Simulation summary

Task: estimate the PBEsol+DMFT result for tetragonal Ti2TaSn intermetallic [P4/mmm].
Answer: max. long-lived d moment (PM state) 0.114 μ_B, largest instantaneous d-shell magnetic moment 1.639 μ_B and effective mass enhancement 1.120

Q: What does PBEsol+DMFT give for LaTi2GaC [P4/mmm]?
A: The max. long-lived d moment (PM state) is 0.354 μ_B, the largest instantaneous d-shell magnetic moment is 1.613 μ_B and the effective mass enhancement is 1.413.